SevenNet-l3i5+D3(BJ) (machine-learned potential) gives SnAg2MgSe4 (I-42m, tetragonal) ((100) biaxial strain, ε = +1%) (remark: without LO-TO splitting) a highest phonon wavenumber at q = 0 (without LO–TO splitting) of 279 cm-1.
MACE-MPA-0 (machine-learned potential) gives YAlSi2O7 (C2) (remark: without LO-TO splitting) a highest phonon wavenumber at q = 0 (without LO–TO splitting) of 950 cm-1.